{"compound": "TiZrN", "space_group": "Pmmn", "method": "r2SCAN", "modulus of rigidity [GPa]": 93.2, "E-modulus [GPa]": 235}